Simulation summary

MgCd3Hg2Te6 [C2]
functional: DFT-PBEsol
formation energy: -0.36 eV per atom

Ti6W5Ru [Immm]
functional: PET-OMat-S (machine-learned potential)
formation energy: -0.05 eV per atom

La2BiAs [P4/mmm]
functional: RPA@r²SCAN
formation energy: -1.36 eV per atom

MgGeSe3 [Pnma]
functional: DFT-PBEsol
formation energy: -0.45 eV per atom

YNi5Al2 [I4/mmm]
functional: PET-OMat-S (machine-learned potential)
formation energy: -0.47 eV per atom

BaHOI [P6_3mc]
functional: DFT-HSE06
formation energy: -2.02 eV per atom

C14N2H6SeS [P1]
functional: DFT (LDA)
remark: doubtful: it includes the strain energy of another functional's geometry
formation energy: 0.07 eV per atom

ScNiNS [P4/mmm]
functional: PET-OMat-S (machine-learned potential)
formation energy: -0.85 eV per atom

Lu2IrCo [P4/mmm]
functional: BLYP
remark: doubtful: it includes the strain energy of another functional's geometry
formation energy: -0.66 eV per atom

ordered W0.75Mo0.25Se1.5Te0.5 [Pmm2]
functional: optB88-vdW
remark: doubtful: it includes the strain energy of another functional's geometry
formation energy: -0.40 eV per atom

In5GaP3Sb3 [P3m1]
functional: PET-MAD-S 1.6 (machine-learned potential)
formation energy: -0.26 eV per atom

Lu4Co2NiZn [R-3m]
functional: DFT-PBEsol
formation energy: -0.29 eV per atom